{"compound": "a single Ag adatom on Rh(111) under 1.5% of biaxial compression", "method": "transition-state theory on r2SCAN+rVV10 with PBEsol's prefactor", "remark": "not checked against measurements; the slab's magnetism may be an artefact", "hopping rate per path in the easiest direction at 25 °C [s⁻¹]": 5.7e+10}